DFT results

At the r2SCAN + transition-state theory level, interstitial H in a-InGaZnO4 at a reduced density of 4.75 g/cm³ (model 6 (168 atoms/cell)) (remark: a learned potential made the glass; the activation energy is too high, to judge by measurements) shows a lg(D / cm² s⁻¹) at 100 °C, Fermi level at EC, with trapping at charge -1 of -19.5, a lg(D / cm² s⁻¹) at 200 °C, Fermi level at EC, with trapping at charge -1 of -15.9, a lg(D / cm² s⁻¹) at 300 °C, Fermi level at EC, with trapping at charge -1 of -13.4 and a lg(D / cm² s⁻¹) at 400 °C, Fermi level at EC, with trapping at charge -1 of -11.7.